DFT results

1. amorphous-phase InGaZnO₄, O atom (bonded to 2 Ga and 1 Zn; 3.25 Å from the defect) at an O vacancy (charge 0; the missing O was bonded to 1 Ga and 2 Zn; nearest metals Zn at 1.6 Å, Ga at 1.7 Å, Zn at 1.8 Å, Zn at 2.7 Å and Zn at 3.3 Å): r2SCAN (remark: such values missed their lab check; a learned potential made the glass) ¹⁷O quadrupolar coupling constant C_Q 5.14 MHz, asymmetry parameter of the nuclear quadrupole interaction 0.39